formula; space group; system; method; remark; result
Sc10Sn3Sb3; P-62m; neutral missing Sn atom, 32-atom host supercell, chemical potentials taken from the elemental phases; r2SCAN meta-GGA; -; formation energy 3.59 eV
Co2Pd3Ni; P3m1; -; EAM (force field); -; volume 13.2 Å³ per atom
SrAu3Si2; C2/m; -; rev-vdW-DF2; doubtful: it includes the strain energy of another functional's geometry; formation energy -0.40 eV per atom
Mg8PdAu2; Immm; (001) surface, d_slab = 6.2 Å; HSE06 hybrid DFT; doubtful: it includes the strain energy of another functional's geometry; surface energy 0.91 J/m²
Cu7Al; Fm-3m; neutral missing Cu atom (next to 12 Cu), 32-atom supercell; DFT (PBEsol); -; density of states within about 0.4 eV of the Fermi level 0.298 states/eV per atom
Nb5Si3; Fmmm; Mg substituting for Nb (11-fold site), 1 in 20; TM; doubtful: it includes the strain energy of another functional's geometry; substitution energy 1.80 eV
Zr6Ga2Al; P-62m; (10-10) surface, 13.0 Å film; r2SCAN meta-GGA; -; density of states within about 0.2 eV of the Fermi level 1.347 states/eV per atom
YLuO3; R-3; (10-11) surface, d_slab = 9.3 Å; r²SCAN+SOC; -; electron affinity 1.52 eV
ZrPdSi; Pnma; substitutional Cd on the Pd site, 1 in every 8 substituted; WC; doubtful: it includes the strain energy of another functional's geometry; substitution energy 2.20 eV
Au4Cu5; I4/mmm; substitutional Pt on the Cu site (next to 6 Au and 6 Cu), 1 in every 15 substituted; MACE-MPA-0 (machine-learned potential); -; substitution energy -0.12 eV
PtAu3; P-6m2; substitutional Co on the Pt site, 1 in every 9 substituted; HISS; doubtful; density of states within about 0.4 eV of the Fermi level 0.329 states/eV per atom
Zr4NbPd3; P4/mmm; (110) surface, 7.2 Å film; r²SCAN+D3(BJ); -; surface energy 2.07 J/m²
2H-TaS2; P63/mmc; C substituting for S, 1 in 16; HSE06+D3(BJ); -; density of states within about 0.4 eV of the Fermi level 0.340 states/eV per atom
Ti2GeO6; P4_2/mnm; (001) surface, d_slab = 13.2 Å; SevenNet-0+D3(BJ) (machine-learned potential); -; surface energy 1.93 J/m²
CsAcSSe; R3m; -; DFT (PBEsol); without LO-TO splitting; highest zone-center phonon 200 cm⁻¹
chalcopyrite CuBSe2; I-42d; (110) surface, 9.3 Å film; HSE06 hybrid DFT; -; theoretical smallest direct gap 2.256 eV
Sc3CoGa3Sn2; P-62m; (10-10) surface, d_slab = 6.0 Å; r2SCAN meta-GGA; -; work function 4.03 eV
CrTi2NbN4; P2/m; -; HSE06 hybrid DFT; -; magnetic moment 0.27 μB per atom
anti-NiAs-type niobium(III) nitride; -; substitutional Re on the Nb site, 1 in every 18 substituted; PET-MAD-S 1.6 (machine-learned potential); -; substitution energy 4.40 eV
Y3Pt8Cu; Cm; neutral missing Pt atom (site 3 of 4), 36-atom supercell; DFT (PBEsol); -; density of states within about 0.4 eV of the Fermi level 0.557 states/eV per atom
PaO2 (protactinium(IV) oxide); Fm-3m; (110) surface, d_slab = 7.6 Å; PET-OMat-S (machine-learned potential); -; surface energy 1.08 J/m²
Pt2Cu3; Pm; neutral N at an interstitial site, 30-atom supercell; vdW-DF-cx; -; density of states within about 0.4 eV of the Fermi level 0.550 states/eV per atom
Pt6Ga8Ge; R-3; substitutional Ni on the Pt site, 1 in every 12 substituted; SG4; -; density of states within about 0.4 eV of the Fermi level 0.230 states/eV per atom
Cu2ZnSnO4; Pmm2; -; rVV10; doubtful: the cells may be in different spin or electronic states, so their differences needn't come from the stated change; "density of states within about 0.4 eV of the Fermi level 0.309 states/eV per atom; spin polarisation near the Fermi level -0.31 %"
Ni2PtF8; -; (001) film, about 8 Å thick (on the ordered crystal's own axes), with Br for the outermost F; HSE06 hybrid DFT; -; electron affinity 4.44 eV
RhPt2; -; (001) surface slab, thickness ~12 Å, Ir replacing the outermost Pt atoms; r2SCAN meta-GGA; -; work function 5.49 eV
Zr3PAs; Cmcm; -; DFT-LDA; -; density of states within about 0.4 eV of the Fermi level 0.659 states/eV per atom
NpPd2Si2; I4/mmm; -; PBEsol+SOC; not the ground state; magnetic moment 0.65 μB per atom
Au8AgZn5; I-4; substitutional In on the Zn site (site 1 of 2), 1 in every 10 substituted; PET-OMat-S (machine-learned potential); -; substitution energy 0.27 eV
MnAlGe; I4mm; -; r2SCAN meta-GGA; -; bulk modulus 169 GPa
Sr5O4; I4/m; (100) surface, d_slab = 8.2 Å; HISS+SOC; -; electron affinity 1.40 eV
ZrTiGe2O8; Cmm2; (100) surface, d_slab = 9.6 Å; HSE06 hybrid DFT; -; surface energy 1.02 J/m²